Calculated properties

formula; space group; case; theory; result
As3H2NaO9; P-1; under biaxial strain of +1% in the (001) plane; r²SCAN+rVV10; electron effective mass 0.52 m_0
AlAs8Ga4In3; Pm; under biaxial strain of +1% in the (001) plane; DFT (PBE); "a 5.952 Å; lattice parameter b 4.218 Å; c 16.71 Å; ρ 4.947 g/cm3; nearest-neighbor distance averaged over all atoms 2.536 Å; shortest In–X distance (X in the first shell) 2.636 Å"
HfSi; Pnma; in the unit cell of IrSi; DFT (PBE); density of electronic states g(E) within roughly 0.4 eV on either side of the Fermi level 0.765 states/eV per atom
BiGaN2; R-3m; -; optB88-vdW; density of electronic states g(E) within roughly 0.2 eV on either side of the Fermi level 0.066 states/eV per atom